DFT results

1. ScMgPd (I4mm): r2SCAN absorptive part of the interband relative permittivity at 3 eV 7.8, absorptive part of the interband relative permittivity at 5 eV 7.5
2. SrNi₃ (R3̄m): r2SCAN absorptive part of the interband relative permittivity at 3 eV 9.5, absorptive part of the interband relative permittivity at 5 eV 3.7
3. Au₂TiSn (P4/mmm): r2SCAN absorptive part of the interband relative permittivity at 3 eV 19, absorptive part of the interband relative permittivity at 5 eV 7.7
4. Sm-type Li: r2SCAN absorptive part of the interband relative permittivity at 0.5 eV 0.51, absorptive part of the interband relative permittivity at 0.75 eV 2.1, absorptive part of the interband relative permittivity at 1 eV 4.1, absorptive part of the interband relative permittivity at 1.25 eV 2.9, absorptive part of the interband relative permittivity at 1.5 eV 1.9, absorptive part of the interband relative permittivity at 2 eV 0.79